Calculated properties

orthorhombic (Pca2_1) HfO2(111) ferroelectric capacitor with Ru(0001) electrodes at zero bias, 6 cation planes thick, hcp Ru strained to fit the film, abrupt single-domain model, polarization counted from cubic fluorite, with 1/2 O removed and 1/2 F added for each outermost cation at its top interface, polarized toward the top interface, at the interface that the polarization points toward | r2SCAN+rVV10 (remark: not checked against measurements) | number of contacts per unit area between film O and electrode Ru atoms 4.5 per nm² | length of the shortest contact between oxygen in the film and ruthenium in the electrode 2.03 angstrom | mean contact distance d(O_film–Ru_electrode) 2.08 angstrom | number of contacts per unit area between film Hf and electrode Ru atoms 31.2 per nm² | length of the shortest contact between hafnium in the film and ruthenium in the electrode 2.83 angstrom | mean contact distance d(Hf_film–Ru_electrode) 3.25 angstrom
orthorhombic (Pca2_1) Hf0.5Zr0.5O2(111) ferroelectric capacitor with Ru(0001) electrodes at zero bias, 6 cation planes thick, ordered alloy, hcp Ru strained to fit the film, abrupt single-domain model, polarization counted from cubic fluorite, with Ta in place of the metal of the electrode's first plane at its top interface, polarized away from the top interface, at the interface that the polarization points toward | r2SCAN+rVV10 (remark: not checked against measurements; an electrode reconstructed) | number of contacts per unit area between film O and electrode Ru atoms 6.6 per nm² | length of the shortest contact between oxygen in the film and ruthenium in the electrode 2.04 angstrom | mean contact distance d(O_film–Ru_electrode) 2.09 angstrom | number of contacts per unit area between film Zr and electrode Ru atoms 17.7 per nm² | length of the shortest contact between zirconium in the film and ruthenium in the electrode 2.93 angstrom | mean contact distance d(Zr_film–Ru_electrode) 3.38 angstrom
(001)-oriented polar orthorhombic Hf0.5Zr0.5O2 (space group Pca2_1) between short-circuited oxygen-terminated RuO2(100) electrodes, 8 cation planes thick, ordered alloy, rutile RuO2 strained to fit the film, abrupt single-domain model, polarization counted from cubic fluorite, with 1/2 O added for each outermost cation at its top interface, polarized toward the top interface, at the interface that the polarization points toward | r2SCAN+rVV10 (remark: not checked against measurements; the film reconstructed here) | number of contacts per unit area between film O and electrode Ru atoms 7.6 per nm² | length of the shortest contact between oxygen in the film and ruthenium in the electrode 1.75 angstrom | mean contact distance d(O_film–Ru_electrode) 1.89 angstrom | number of contacts per unit area between film Hf and electrode O atoms 5.0 per nm² | length of the shortest contact between hafnium in the film and oxygen in the electrode 2.18 angstrom | mean contact distance d(Hf_film–O_electrode) 2.36 angstrom